compound	space group	case	method	remark	vacuum work function [eV]
tetragonal V₇Cr(100)	No. 139	6.2-Å-thick slab	DFT-PBEsol	-	4.92
orthorhombic Ca₆PdAu₅(010)	No. 65	22.6-Å-thick slab	r2SCAN+SOC	-	2.87
Mg5MnPt6	Immm	(001) surface, 12.4 Å film	DFT-HSE06	-	3.98
rhombohedral Co₂AgSn₄(0001)	No. 166	9.0-Å-thick slab	DFT-PBEsol	-	4.23
CsF2	-	(001) film, about 11 Å thick, with Cl for the outermost F	DFT-HSE06	-	6.06
hexagonal IrZnIn₂(11-20)	No. 194	11.1-Å-thick slab	optB88-vdW	-	4.27
Mg2La3Ag	P4/mmm	(110) surface, 11.0 Å film	DFT-HSE06	-	3.02
Zn2InAl2	I4/mmm	(100) surface, 7.9 Å film	DFT-PBEsol	-	4.44
trigonal TiNb₂Ru₃(10-10)	No. 164	11.4-Å-thick slab	DFT-PBEsol	-	3.99
tetragonal SrLa₄Se₅(001)	No. 139	15.1-Å-thick slab	vdW-DF3-opt1	-	2.76
hexagonal La₆GaSn₂(10-10)	No. 189	21.2-Å-thick slab	DFT-r2SCAN	-	2.62
TaWSi	-	(010)-oriented film, approximately 9 Å in thickness, {100}-oriented with respect to the parent tetragonal axes	DFT-PBEsol	-	4.11
MoP2	Cmc21	(100) surface, 9.4 Å film	DFT-r2SCAN	-	4.30
Ti2CSb	R-3m	(11-20) surface, 9.6 Å film	SCAN+rVV10	-	4.10
tetragonal SrRuSb₂(100)	No. 129	8.7-Å-thick slab	v2-sregTM	-	3.91
rhombohedral Ru₄Ir(10-11)	No. 166	4.6-Å-thick slab	BEEF-vdW	-	5.16
tetragonal Ba₅Mg(110)	No. 123	9.2-Å-thick slab	AM05	-	0.64
ZrMo4	-	(100) film, about 7 Å thick ({210} on the underlying cubic axes)	DFT-HSE06	-	4.36
cubic PbNbF₆(001)	No. 225	8.8-Å-thick slab	DFT-HSE06	-	3.17
Hf4Se	I-42d	(100) surface, 8.2 Å film	DFT-PBEsol	-	3.33
trigonal Ag₃Cu₂Al₃(11-20)	No. 156	4.3-Å-thick slab	DFT-r2SCAN	doubtful	4.42
tetragonal W₄Pt₅Cu(101)	No. 123	10.8-Å-thick slab	DFT-r2SCAN	-	4.80
rhombohedral Ca₄Mg₃(10-10)	No. 148	8.6-Å-thick slab	DFT (LDA)	-	2.05
cubic HfPdAgAl(110)	No. 216	6.8-Å-thick slab	rev-vdW-DF2	-	4.42
tetragonal BaAg₄As₂(001)	No. 136	8.6-Å-thick slab	DFT-HSE06	-	4.14
monoclinic Mg₂PdAu₈(110)	No. 12	7.8-Å-thick slab	DFT-HSE06	-	4.29
monoclinic TaCo₂Te₃	No. 11	two-dimensional structure, 2 ML	SOGGA	-	4.35
tetragonal Ir₃Pt(110)	No. 123	5.8-Å-thick slab	DFT-HSE06	-	5.54
orthorhombic Pd₂In(010)	No. 62	10.4-Å-thick slab	r2SCAN+SOC	-	4.53
monoclinic Pd₄CuIn(100)	No. 12	12.5-Å-thick slab	DFT-HSE06	-	4.37
GeSiCSn	Pmm2	(010) surface, 16.9 Å film	DFT-HSE06	doubtful	4.48
CaBi	-	(10-10)-oriented film, approximately 13 Å thick, with Ba on the outermost Ca sites	DFT-PBEsol	doubtful	1.36